Computed values

DFT-PBEsol gives Sn incorporated on the Al sublattice (SnAl) in hexagonal GaAl$_2$C (P6$_3$/mmc, No. 194) (on 1 of 36 sublattice sites) (remark: doubtful) a substitution energy of 1.51 eV.
optPBE-vdW gives a (010) film of SrTa2O6 (about 8 Å thick (on the ordered crystal's own axes)) a CBM depth below vacuum of 2.94 eV.
optPBE-vdW predicts that a neutral H interstitial in Bi3InTe6 (Cmc21) (40-atom cell, from the pure elements) (remark: doubtful: it includes the strain energy of another functional's geometry) has a ΔE$_f$ of 0.57 eV.
N12 predicts that monoclinic Cs$_2$Rb$_4$Au$_6$Sb$_3$As (Pm, No. 6) has a ΔH$_{mix}$ relative to CsRb$_2$Au$_3$Sb$_2$ (R-3m) and CsRb$_2$Au$_3$As$_2$ (R-3m) of 2.256 meV per atom.